Ra₂CrNbO₆ (space group Fm-3m) by r²SCAN + SOC -> magnetic anisotropy constant -0.012 MJ/m³, magnetic anisotropy energy -0.011 meV per magnetic atom
BaCuScTeS₂ (space group Cmcm) by r²SCAN+rVV10 -> computed least direct gap 0.54 eV, computed band gap with spin-orbit coupling 0.42 eV